Calculated properties

Within harmonic transition-state theory on RPBE//rev-vdW-DF2, the reaction HI* → H* + I* on Rh(111) precovered with 1.9 (MeCp) per nm² (A = 1.57 nm²) (remark: a bond is so stretched that an adsorbate may be little more than its pieces; includes a transfer of charge that depends on the cell, and is probably overstated; the saddle is mainly another motion than the bond's breaking) is found to have a log10 k_fwd (s⁻¹) at 200 °C of 11.2, a log10 k_fwd (s⁻¹) at 300 °C of 11.5 and a log10 k_fwd (s⁻¹) at 400 °C of 11.7.